Crystal  Space group  System  Method  Remark  Result
Cu2 Se4 Si1 Sr1  I222, #23  -  PBE  -  smallest principal value of the conduction-band effective mass tensor 0.32 m_0; maximum directional electron effective mass 0.54 m_0; m*_DOS,e 0.40 m_0; CB to CB+1 separation ΔE at the CBM k-point 1.28 eV; minimum interband spacing to the next-higher band over near-edge electron states 1.20 eV; smallest principal effective mass of holes 0.28 m_0
Ca1 H1 N1  R3m, #160  gap: HSE06, wavelength: 589, thickness: 500  r2SCAN with independent particles and HSE06's gap, at 589 nm  -  refractive index at 589 nm (for photon energies below the direct gap) 2.09; birefringence at 589 nm (if below the direct band gap) 0.087
Al4 Ca4 H3 Si4  P3m1, #156  -  anisotropic Eliashberg theory in PBEsol  -  anisotropic Eliashberg Tc 0.9 K
half-Heusler HfIrSb  -  -  r2SCAN  without LO-TO splitting  highest-frequency Γ mode without LO–TO splitting 175 1/cm